DD-RSH-CAM gives Mn on W's site in WO3 (space group P21/c) a distance from the Mn atom to its nearest neighbour, O (charge +1) of 1.78 Å, a displacement of the Mn atom from the lattice site (charge +1) of 0.91 Å, a distance from the Mn atom to its nearest neighbour, O (charge -4) of 1.87 Å, a displacement of the Mn atom from the lattice site (charge -4) of 0.18 Å, a distance from the Mn atom to its nearest neighbour, O (charge -5) of 1.81 Å and a displacement of the Mn atom from the lattice site (charge -5) of 0.11 Å.